Formula & Space group & expt. & Functional & Result \\
\hline
WTaS$_3$Se & Pm & - & PBE+D3(BJ) & mass per unit volume 7.965 g/cc; average distance from each atom to its closest neighbor 2.443 angstrom; unit cell dimension a 5.652 angstrom; b lattice parameter 3.263 angstrom; c-axis length 12.21 angstrom; angle between the a and c axes of the conventional cell 90.12 degrees \\
zinc blende hafnium carbide & - & HfC (rock salt, Fm-3m): density = 12.67 g/cm³ (theoretical density) & DFT (PBE) & mass per unit volume 9.880 g/cc; average distance from each atom to its closest neighbor 2.183 angstrom; unit cell dimension a 5.041 angstrom; min. NN distance for Hf 2.183 angstrom \\